| compound | case | method | remark | ε∞ along a | electronic dielectric constant ε∞ along b | ε∞ (E ∥ c) |
|---|---|---|---|---|---|---|
| anatase TiO2 with 1 In for Ti and 1 P for Ti in 8 formula units | lowest arrangement found, stress-free, space group Cm, the ideal anatase cell's axes a ≤ b | LDA | the same calculation in PBEsol on the r2SCAN+rVV10 structure missed its lab check | 6.23 | 5.72 | 5.32 |
| rutile TiO2 with 7 Ti replaced by Sn in a supercell of 8 formula units | one quasi-random cell, stress-free, space group Immm, the ideal rutile cell's axes a ≤ b | PBEsol on r2SCAN+rVV10 geometries | this method missed its lab check | 4.70 | 4.70 | 5.20 |
| TiO2:Ga (rutile, 2 Ga_Ti + 1 V_O in 24 f.u.) | lowest arrangement found, stress-free, space group Amm2, the ideal rutile cell's axes a ≤ b | GGA-PBEsol | the same calculation in PBEsol on the r2SCAN+rVV10 structure missed its lab check; its symmetry isn't settled | 6.78 | 6.78 | 8.17 |
| rutile-type TiO2 with 1 V on the Ti sublattice and 1 N on the O sublattice per 8-formula-unit cell | lowest arrangement found, stress-free, space group Cm, the ideal rutile cell's axes a ≤ b | LDA | the same calculation in PBEsol on the r2SCAN+rVV10 structure missed its lab check | 7.71 | 7.71 | 9.14 |
| rutile TiO2 with 1 Ti replaced by Zr in a supercell of 8 formula units | (101) film clamped to the lattice of SnO2, space group P1, the ideal rutile cell's axes | LDA | the same calculation in PBEsol on the r2SCAN+rVV10 structure missed its lab check; for one orientation of the dopants | 6.34 | 6.33 | 8.02 |
| TiO2 (anatase) | (112) film at +0.5% biaxial strain, space group C2/c, the ideal anatase cell's axes a ≤ b | LDA | the same calculation in PBEsol on the r2SCAN+rVV10 structure missed its lab check | 6.90 | 6.90 | 6.30 |
| rutile-phase TiO2 doped substitutionally with 1 Ga in place of Ti and interstitially with 1 H per 16 formula units | lowest arrangement found, stress-free, space group P1, the ideal rutile cell's axes a ≤ b | LDA | the same calculation in PBEsol on the r2SCAN+rVV10 structure missed its lab check; the rutile cell can't hold a distortion that may lower it | 6.92 | 7.01 | 8.29 |
| anatase TiO2 with 1 La for Ti and 1 F for O in 16 formula units | lowest arrangement found, stress-free, space group Pm, the ideal anatase cell's axes a ≤ b | LDA | the same calculation in PBEsol on the r2SCAN+rVV10 structure missed its lab check | 6.50 | 6.25 | 5.88 |
| rutile TiO2 with 4 Ti replaced by Al and 2 oxygen vacancies in a supercell of 12 formula units | one quasi-random cell, stress-free, space group Pm, the ideal rutile cell's axes a ≤ b | LDA | the same calculation in PBEsol on the r2SCAN+rVV10 structure missed its lab check | 5.38 | 5.38 | 6.07 |
| TiO2:Mg (rutile, 1 Mg_Ti + 1 V_O in 8 f.u.) | lowest arrangement found, (101) film clamped to the lattice of RuO2, space group P1, the ideal rutile cell's axes | PBEsol on r2SCAN+rVV10 geometries | this method missed its lab check; for one orientation of the dopants | 6.24 | 6.07 | 6.87 |
| rutile TiO2/SiO2 (100) superlattice | 1 and 3 cation planes in turn, stress-free, space group P2/m, the ideal rutile cell's axes | LDA | the same calculation in PBEsol on the r2SCAN+rVV10 structure missed its lab check | 4.24 | 4.38 | 5.21 |
| TiO2:Y (rutile, 2 Y_Ti + 1 V_O in 8 f.u.) | lowest arrangement found, (110) film clamped to the lattice of RuO2, space group Cm, the ideal rutile cell's axes a ≤ b | GGA-PBEsol | the same calculation in PBEsol on the r2SCAN+rVV10 structure missed its lab check; the rutile cell is partly reconstructed; for one orientation of the dopants | 5.18 | 5.47 | 5.83 |
| rutile TiO2/GeO2 (001) superlattice | 1 and 3 cation planes in turn, stress-free, space group Cmmm, the ideal rutile cell's axes a ≤ b | LDA | the same calculation in PBEsol on the r2SCAN+rVV10 structure missed its lab check | 4.89 | 4.89 | 5.54 |
| Ca-substituted perovskite SrZrO3 (6 Ca on Sr sites per 8 formula units) | one quasi-random cell, stress-free, space group P21/m, pseudocubic axes a ≤ b ≤ c | PBEsol on r2SCAN+rVV10 geometries | this method missed its lab check | 4.64 | 4.69 | 4.72 |
| rutile TiO2 with 1 Bi for Ti and 1 Ta for Ti in 8 formula units | lowest arrangement found, stress-free, space group Cm, the ideal rutile cell's axes a ≤ b | GGA-PBEsol | the same calculation in PBEsol on the r2SCAN+rVV10 structure missed its lab check | 6.30 | 6.30 | 7.67 |
| Ba-substituted perovskite SrTiO3 (1 Ba on Sr sites per 4 formula units) | (001) film clamped to the lattice of SrVO3, space group Cmm2, pseudocubic axes a ≤ b | GGA-PBEsol | the same calculation in PBEsol on the r2SCAN+rVV10 structure missed its lab check; for one orientation of the dopants | 6.20 | 6.14 | 5.41 |
| TiO2 with a rutile-type crystal structure | (100) film clamped to the lattice of WO2, space group C2, the ideal rutile cell's axes | GGA-PBEsol | the same calculation in PBEsol on the r2SCAN+rVV10 structure missed its lab check | 6.36 | 6.76 | 8.48 |
| anatase polymorph of TiO2 with 1 Ca and 2 Ta incorporated substitutionally at Ti sites for every 8 formula units | lowest arrangement found, stress-free, space group P1, the ideal anatase cell's axes a ≤ b | GGA-PBEsol | the same calculation in PBEsol on the r2SCAN+rVV10 structure missed its lab check | 5.79 | 5.62 | 5.23 |
| anatase polymorph of TiO2 with 1 Sc and 1 Ta incorporated substitutionally at Ti sites for every 8 formula units | lowest arrangement found, stress-free, space group P-42m, the ideal anatase cell's axes a ≤ b | LDA | the same calculation in PBEsol on the r2SCAN+rVV10 structure missed its lab check | 6.35 | 6.35 | 5.72 |
| rutile TiO2/HfO2 (100) superlattice | 3 and 3 cation planes in turn, stress-free, space group P2, the ideal rutile cell's axes | PBEsol on r2SCAN+rVV10 geometries | this method missed its lab check | 5.60 | 5.78 | 6.15 |
| TiO2 with a rutile-type crystal structure | (101) film strained 50% of the way to the lattice of SnO2, space group P1, the ideal rutile cell's axes | LDA | the same calculation in PBEsol on the r2SCAN+rVV10 structure missed its lab check; its symmetry isn't settled | 7.07 | 7.09 | 8.84 |
| Zr-substituted perovskite SrTiO3 (1 Zr on Ti sites per 4 formula units) | (110) film at -2% biaxial strain, space group P1, pseudocubic axes a ≤ b | LDA | the same calculation in PBEsol on the r2SCAN+rVV10 structure missed its lab check; for one orientation of the dopants | 5.71 | 5.73 | 5.79 |
| rutile TiO2 with 5 Ti replaced by Ge in a supercell of 8 formula units | one quasi-random cell, stress-free, space group Immm, the ideal rutile cell's axes a ≤ b | PBEsol on r2SCAN+rVV10 geometries | this method missed its lab check | 5.36 | 5.36 | 6.12 |
| Ca-substituted perovskite SrZrO3 (4 Ca on Sr sites per 8 formula units) | one quasi-random cell, stress-free, space group Pm, pseudocubic axes a ≤ b ≤ c | GGA-PBEsol | the same calculation in PBEsol on the r2SCAN+rVV10 structure missed its lab check | 4.64 | 4.68 | 4.72 |
| Ge-substituted perovskite SrTiO3 (1 Ge on Ti sites per 8 formula units) | stress-free, space group R3, pseudocubic axes a ≤ b ≤ c | GGA-PBEsol | the same calculation in PBEsol on the r2SCAN+rVV10 structure missed its lab check; its symmetry isn't settled | 6.02 | 6.02 | 6.02 |
| perovskite SrTiO3/CaTiO3 (001) superlattice | 1 and 1 cation planes in turn, stress-free, space group Pmc21, pseudocubic axes a ≤ b | GGA-PBEsol | the same calculation in PBEsol on the r2SCAN+rVV10 structure missed its lab check | 6.09 | 6.09 | 6.20 |
| Sn-substituted perovskite SrTiO3 (3 Sn on Ti sites per 8 formula units) | one quasi-random cell, stress-free, space group P1, pseudocubic axes a ≤ b ≤ c | LDA | the same calculation in PBEsol on the r2SCAN+rVV10 structure missed its lab check | 5.36 | 5.36 | 5.25 |
| anatase TiO2 with 2 Ca for Ti and 2 O vacancies in 8 formula units | lowest arrangement found, stress-free, space group P-1, the ideal anatase cell's axes a ≤ b | GGA-PBEsol | the same calculation in PBEsol on the r2SCAN+rVV10 structure missed its lab check; the anatase cell is probably only metastable; the anatase cell is partly reconstructed | 4.42 | 4.19 | 4.58 |
| perovskite polymorph of BaSnO3 | (110) film at -2% biaxial strain, space group Cmmm, pseudocubic axes a ≤ b | PBEsol on r2SCAN+rVV10 geometries | this method missed its lab check; functionals give different space groups | 4.82 | 4.82 | 4.76 |
| Sn-substituted perovskite CaTiO3 (3 Sn on Ti sites per 8 formula units) | one quasi-random cell, stress-free, space group P1, pseudocubic axes a ≤ b ≤ c | PBEsol on r2SCAN+rVV10 geometries | this method missed its lab check | 5.30 | 5.30 | 5.21 |
| Ruddlesden-Popper Ca3Hf2O7 | (001) film at 0% biaxial strain, space group Cmc21, the ideal Ruddlesden-Popper cell's axes a ≤ b | PBEsol on r2SCAN+rVV10 geometries | this method missed its lab check | 4.22 | 4.22 | 4.14 |
| anatase (TiO2)_8 containing 1 substitutional Si at Ti positions | (101) film at 0% biaxial strain, space group P-42m, the ideal anatase cell's axes | PBEsol on r2SCAN+rVV10 geometries | this method missed its lab check | 6.41 | 6.41 | 6.04 |